{"formula": "α-cristobalite SiO2(101) slab terminated with F at an areal density of 4.9 nm⁻²", "case": "etch step (*O)3SiF + HF(g) + NH3(g) → (*O)2SiF2 + *OH + NH3(g) (HF breaking the Si-O back bond, with NH3 as the proton's relay), lateral cell size: 1.63 nm²", "xc": "RPBE//r2SCAN+rVV10", "remark": "r2SCAN+rVV10 missed its lab check on barriers; a higher saddle may lie on the way; the saddle covers only a later part of the step; the saddle covers only part of the step", "reverse barrier (from the adsorbed products) [eV]": 0.67}
{"formula": "Si(100)-(2×1):Cl with one Cl on each dimer atom", "case": "etch step (*Si)2(*SiCl)SiCl + Cl(g) → (*Si)2SiCl2 + *SiCl• (Cl• breaking the Si-Si dimer bond; biaxially strained by -2%), in-plane supercell area: 1.14 nm2", "xc": "HSE06-D3(BJ)//r2SCAN+rVV10 with a ωB97M-V cluster correction", "remark": "r2SCAN+rVV10 missed its lab check on barriers; a barrierless path may exist; semilocal DFT tends to lower or remove radicals' barriers; the saddle may be that of another motion", "reverse barrier [eV]": 1.29}